r²SCAN+D4 predicts that trigonal Li2BiSeBr3 [No. 156] has a me* of 0.39 m0.
r²SCAN predicts that RaGa2O4 [I-4] has a formation energy from the elements of -2.35 eV atom⁻¹.
HSE predicts that Li8Ta2O5F4 [P2/m] has a calculated Eg^dir of 2.92 eV.
r²SCAN+rVV10 predicts that tetragonal BaGe2F [No. 129] has a net spin moment of 0.00 μB per atom.
HSE gives rhombohedral KLaO2 [No. 166] a calculated VBM–CBM gap of 5.24 eV.
r²SCAN+rVV10 predicts that tetragonal Li5NBr2 [No. 123] has a volume per atom of 19.8 Å3/atom.
r²SCAN+rVV10 gives rhombohedral Cs6CdPb8 [No. 148] a volume per atom of 47.5 Å3/atom.
r²SCAN+rVV10 gives orthorhombic CsNaTe [No. 62] a formation energy from the elements of -1.23 eV atom⁻¹.
r²SCAN gives Li3C [R-3m] a calculated VBM–CBM gap of 0.00 eV.
r²SCAN+D4 predicts that rhombohedral Cu2ZrBr6 [No. 148] has a me* of 2.02 m0.
r²SCAN predicts that orthorhombic Ti2BC [No. 63] has a volume per atom of 10.5 Å3/atom.
GGA-PBEsol predicts that orthorhombic SrLa3Si4 [No. 38] has a calculated VBM–CBM gap of 0.00 eV.